formula & space group & case & functional & result \\
\hline
In3Ga4Sb7 & R3m & - & r2SCAN & lowest optical phonon at the zone centre (negative if imaginary) 23.58 cm⁻¹; mean lattice thermal conductivity at 300 K 12.13 W/(m K); lattice thermal conductivity across the c axis at 300 K 13.22 W/(m K); lattice thermal conductivity along the c axis at 300 K 9.940 W/(m K); mean lattice thermal conductivity at 300 K with a single isotope of each element 12.26 W/(m K) \\
CdZn$_{4}$S$_{3}$Te$_{2}$ & R3m & 4 GPa & PBEsol & lowest optical phonon at the zone centre (negative if imaginary) 22.61 cm⁻¹ \\
Y$_{2}$O$_{2}$Te & I4/mmm & (110) biaxial strain, ε = -0.8% & r2SCAN & lowest optical phonon at the zone centre (negative if imaginary) 67.29 cm⁻¹ \\
K2AgSbO4 & I-4 & on the lattice of K2NaSbO4 & r2SCAN & lowest optical phonon at the zone centre (negative if imaginary) -29.14 cm⁻¹ \\